Calculated properties

We ran LAK + Boltzmann transport with a constant mean free path on MoPt [No. 51] (r2SCAN structure, axes b < a < c) (remark: not checked against measurements) and found that its Δρ⊥/ρ0 (orbital, averaged over three axes, Bλ = 100 T·nm) is 0.79 %, its Δρ⊥/ρ0 (orbital, averaged over three axes, Bλ = 1000 T·nm) is 24 %, its longitudinal orbital MR (three-axis average, field × mean free path = 100 T nm) is 0.24 % and its longitudinal orbital MR (three-axis average, field × mean free path = 1000 T nm) is 5.5 %.

When the reaction TiCpCl3* → TiCpCl2* + Cl* on Al-terminated γ-TiAl(110) is calculated with optB88-vdW//rev-vdW-DF2 (remark: this method puts whole depositions too far uphill), the reaction energy for separately adsorbed reactants and products is -0.74 eV.

We ran DFT (r2SCAN) on interstitial C adjacent to interstitial C in 4H-SiC [No. 186] (4H polytype, charge +2, Cs symmetry, atom: the other of the defect's two C, with 2 C and 2 Si as neighbours) and found that its on-site force constant along the stiffest axis (all other atoms fixed) is 75.7 eV/Å², its middle eigenvalue of the on-site force-constant matrix with all other atoms held fixed is 33.4 eV/Å² and its smallest eigenvalue of the on-site force-constant matrix with all other atoms held fixed is 6.50 eV/Å².

We ran CCSD(T)//PBE0-D3(BJ) on the gas-phase reaction Al(NHtBu)3 → Al(NH2)(NHtBu)2 + Me2C=CH2 (remark: not checked against measurements) and found that its one-step activation enthalpy at 298 K is 280.3 kJ mol⁻¹.

When gaseous InI2 (name: indium diiodide) is calculated with ωB97M-V//ωB97X-D3(BJ), the I 5p character of the excess-electron orbital in the relaxed anion is 49 %, the In 5s character of the excess-electron orbital in the relaxed anion is 34 %, the In 5p character of the excess-electron orbital in the relaxed anion is 14 % and the rms radius of the anion orbital holding the extra electron after geometry relaxation is 2.6 Å.

When O-site P in ZnInGaO4 [No. 160] (ordered model, (3 Ga + 1 Zn)-coordinated O site, charge -1, no free-carrier scattering, 1e20 defects/cm³) is calculated with r²SCAN + T-matrix and Boltzmann transport (remark: this method missed its lab check on dopants that give free carriers; the defect's scattering is probably a little low; the real, disordered material conducts heat much less well), the defect contribution to the mean phonon scattering rate at 0.5 THz is 0.093 ns⁻¹, the defect contribution to the mean phonon scattering rate at 1 THz is 2.3 ns⁻¹, the defect contribution to the mean phonon scattering rate at 1.5 THz is 30 ns⁻¹, the defect contribution to the mean phonon scattering rate at 2 THz is 200 ns⁻¹, the defect contribution to the mean phonon scattering rate at 3 THz is 84 ns⁻¹ and the defect contribution to the mean phonon scattering rate at 4 THz is 79 ns⁻¹.

When the reaction O-[C4H12NSi]* + MoCl5 → O-MoCl4* + [C4H12NSi]Cl* at a full inhibitor layer of bis(dimethylamino)dimethylsilane (bound by SiMe2(NMe2)2 + H* → SiC4H12N* + C2H7N; 2.0 per nm²) on amorphous TiO2 with 4.1 OH per nm² (1.46 nm² cell, gas at 10 Pa) is calculated with transition-state theory on HSE06-D3(BJ)//r²SCAN+rVV10 (remark: not checked against measurements; its electronic state is in doubt; one patch of a glass that a learned potential made; the adsorbed precursor is ionized, so this holds only at about one per cell; with estimated vibrations), the log10[k(400 °C)/s⁻¹] for the adsorbed precursor state reacting is 7.1.

When an O vacancy near the interface of amorphous Al2O3 on amorphous InGaZn4O7 (2.6 Å into the amorphous InGaZn4O7 from interface 2, at a site bonded to 3 In) is calculated with hybrid DFT (HSE06) (remark: one site in one model; the glass itself may hold the carrier; not converged with the cell's size; a lower structure may be missing; this method missed its lab check; includes rebonding), the ΔQ = (Σ mi ΔR_i²)^½ between charge states +2 and 0 is 9.6 amu^½ Å.

We ran DFT (r2SCAN) on the antipolar Pbca phase of HfO2 with 12.5% of the cations replaced by Gd, another 6.25% by Ti and 3.12% of the O atoms removed for charge compensation (stress-free, one quasi-random Hf26Gd4Ti2O62 cell) (remark: not checked against measurements) and found that its smallest pseudocubic lattice constant is 5.047 Å, its intermediate-length cell edge in the pseudocubic setting is 5.127 Å and its largest pseudocubic lattice parameter is 5.241 Å.

When a surface Ru atom (bonded to 9 Ru, and to N of the adsorbate; 0.1 Å above the adsorbate-free surface's top heavy atom; one of 2 alike) beside intact adsorbed Ti(NMe2)4 on adsorbate-free Ru(0001) (coverage 0.99 per nm²) is calculated with PBEsol ΔSCF on r²SCAN+rVV10 geometries (remark: its lab check passed, but had no case like this), the Ru 3d5/2 core-electron binding energy (CEBE) from EF on a scale anchored to one measured line is 279.84 eV and the Ru 3d5/2 chemical shift referenced to the substrate's own Ru 3d5/2 line is -0.15 eV.

When the gas-phase dissociative ionization e⁻ + Se(OH)(OEt) → Se(OEt) + OH⁺ + 2 e⁻ is calculated with PBE0-D3(BJ)//ωB97X-D3(BJ) (remark: not checked against measurements), the thermochemical threshold at 0 K is 15.74 eV.

When gaseous SbFCl2 (name: dichlorofluoroantimony) is calculated with binary-encounter-Bethe (BEB) theory on Hartree-Fock orbitals with an ωB97M-V threshold (remark: not checked against measurements), the total electron ionization (EI) cross-section maximum is 10.4 Å² and the electron energy at the peak of the ionisation cross section is 74 eV.

When bis(tert-butylimido)bis(dimethylamido)molybdenum adsorbed on a full inhibitor layer of trimethoxy(propyl)silane (bound by Si(nPr)(OMe)3 + H* → SiC5H13O2* + CH4O; 2.8 per nm²), less one molecule per cell, on OH-terminated amorphous SiO2 (4.1 OH nm⁻²) (1.45 nm² cell) is calculated with transition-state theory on ωB97M-V//r²SCAN+rVV10 (remark: not checked against measurements; one patch of a glass that a learned potential made; the slab has a lower form; with estimated vibrations), the Ea(molecular desorption, 250 °C) in the Arrhenius rate law is 0.98 eV, the log10 of the first-order rate constant for molecular desorption in s⁻¹ at 150 °C is 8.1, the log10 of the first-order rate constant for molecular desorption in s⁻¹ at 250 °C is 10.3 and the log10 of the first-order rate constant for molecular desorption in s⁻¹ at 350 °C is 11.8.

We ran PBEsol on r²SCAN+rVV10 geometries on a free-standing (011) film of 8 cation layers cut from polar orthorhombic (Pca21) Hf0.5Zr0.5O2 (polar axis c, Hf and Zr in alternate planes, at -3% biaxial strain, bare, faces named by its polarization as cut) (remark: not checked against measurements) and found that its energy of the corresponding bulk at the same strain with respect to unstrained monoclinic (P21/c) bulk is 121.2 meV per cation.

We ran hybrid DFT (HSE06) on Y replacing Al in the Mo(110) / a-Al2O3 / Mo(110) stack with 6.2 O atoms per nm² in excess (2.4 Å from the electrode's outer plane at interface 1, at a site bonded to 5 O, 8.9×10¹³ per cm²) (remark: one site in one model; a hybrid's energy for a metal is a doubtful reference; not checked against measurements) and found that its formation energy at the electrode's Fermi level (against hcp Y and fcc Al) is -0.90 eV.

When a C atom (bonded to 3 H and C; one of 2 alike) of gaseous diethylamine (HNEt2) (isolated molecule) is calculated with r²SCAN on r²SCAN+rVV10 geometries, the ground-state q_Bader(C) is 0.00 e and the net Bader charge of the core-ionized carbon atom, core-hole charge included is -1.12 e.

We ran ωB97M-V//ωB97X-D3(BJ) on the gas-phase dissociation MoCl(CO)4 → Mo(CO)4 + Cl (remark: not checked against measurements) and found that its bond dissociation energy D_0 is 3.27 eV.

We ran LAK on r²SCAN geometries on Si3Ge (P-4m2) with P on 6.25% of the Ge sites (7.5×10²⁰ cm⁻³) (ordered alloy, periodic array of neutral dopants, at the undoped r2SCAN lattice, no spin-orbit coupling) (remark: the same calculation in HSE06 missed its lab check; the sampled k-points may miss some valleys) and found that its Fermi level position above the VBM is 1.290 eV, its optical effective mass of the conduction electrons is 0.464 m₀ and its bare plasma energy is 1.50 eV.

When the band of the antisymmetric deformation of CH3 bonded to Si (6 modes per cell) at the reacting site after the step O-H* + SiMe3(NMe2) → O-SiMe3* + HNMe2 on In2O3(111) (bixbyite, hydroxylated, 3.4 bridging OH/nm²) (1.8 nm² cell) is calculated with rev-vdW-DF2 (remark: not checked against measurements; the product may have lower forms), the per-cell infrared absorption intensity for light polarized normal to the surface is 6.8 km/mol.

We ran rev-vdW-DF2 on r²SCAN+rVV10 geometries on the reaction Si-Si + NH3 → Si-NH2 + H-Si of one molecule with one Si-Si bond in amorphous Si:H at 10 at.% H concentration (cell composition H12Si108) (at one 2.45 Å bond picked for a low product, with the attacked Si bonded to 1 H and 3 Si, and the leaving Si to 4 Si at angles of 109°, 119° and 122° to the bond) (remark: the same calculation in r2SCAN+rVV10 missed its lab check on reaction energies; a learned potential made the glass; some cells of the glass have a lower form; the energy may include a settling of the glass) and found that its overall reaction energy from the free gas molecule and guest-free glass to the product (negative if downhill) is -1.41 eV.

When an ordered monolayer of the thiol C8H18S (R-SH → RS* + ½ H2, R = octyl) on bare Mo(110) substrate (4.77 molecules per nm², 1 per cell) is calculated with optB88-vdW on rev-vdW-DF2 geometries (remark: not checked against measurements), the energy change per molecule on reaction of the gas with the uncoated surface (negative if energy is released) is -3.25 eV.

When the breaking of the Si-Sn bond in a cluster model of SiGeSn, Si(OH)3-SnH3, on reaction with OH⁻ in the aqueous phase (3 further explicit waters, etchant at 1 mol/L, associative path) is calculated with ωB97M-V/SMD//B3LYP-D4 (remark: this method missed its lab check), the electronic energy of the exit-channel complex relative to the separated-reactant asymptote is -167.3 kJ mol⁻¹.

When Ga substituting for B at an intrinsic stacking fault (ISF) on (111) in BN [No. 216] (charge 0) is calculated with DFT (r2SCAN), the Bader charge on Ga at the site closest to the fault plane is 1.74 e, the nearest-neighbour distance of Ga at the site closest to the fault plane is 1.796 Å, the Q_Bader(Ga), far from the fault is 1.72 e, the shortest interatomic distance to Ga at a site far from the fault is 1.787 Å and the ΔV_rel at a site remote from the fault plane is 9.7 Å^3.

We ran r²SCAN+rVV10//rev-vdW-DF2 on the elementary step SiFI2* + * → SiI2* + F* on TaSi2(10-12) with Si termination (remark: the same calculation in rev-vdW-DF2 missed its lab check) and found that its barrier height from the adsorbed reactant to the transition state is 0.62 eV.